Computed values

r2SCAN meta-GGA predicts that MnIrCoPb in F-43m, #216 has a bulk elastic modulus of 158 GPa. SevenNet-l3i5 (machine-learned potential) gives ordered Sc0.25In0.5Al0.25N in P4/mmm, #123 a bulk elastic modulus of 187 GPa. MACE-MPA-0 (machine-learned potential) gives BaMoPO6 in P312 a bulk elastic modulus of 97 GPa. HSE06 hybrid DFT predicts that Ba5Mg in Cmmm has a bulk elastic modulus of 9 GPa. PET-MAD-S 1.6 (machine-learned potential) predicts that Ba2SnTe5 in Cm, #8 has a bulk elastic modulus of 23 GPa. EAM (force field) gives Co3Fe in P63/mmc a bulk elastic modulus of 171 GPa. PET-MAD-S 1.6 (machine-learned potential) predicts that KAg3HfTe4 in P-43m, #215 has a bulk elastic modulus of 27 GPa. GGA-PBEsol gives Ca6IrO in P-31m, #162 a bulk elastic modulus of 24 GPa.